First-principles data

Hf4TaNb3N8 (Pm, monoclinic), neutral V_Hf center (site 2 of 4), supercell size: 32 atoms by WC => mean density of states in a window of roughly ±0.4 eV centred on EF 0.346 states/eV per atom
VCo3Si5 (I-4m2), neutral O interstitial, 36-atom cell by HSE06 => mean density of states in a window of roughly ±0.4 eV centred on EF 0.229 states/eV per atom